Computed values

β-silicon carbide, nearest-neighbor P_Si–V_C pair, 3C polytype, charge 0, spin 1/2, about Cs symmetry, nucleus: Si with 3 C at 1.88 to 1.98 Å, 3.03 Å from the atom with the most spin, mean of 2 alike
functional: DD-PBE0 on HSE06 geometries
remark: the isotropic part lacks core polarization
isotropic part of the ²⁹Si hyperfine tensor: -16.9 MHz
axial component b of the ²⁹Si hyperfine tensor (A∥ = a + 2b): -5.61 MHz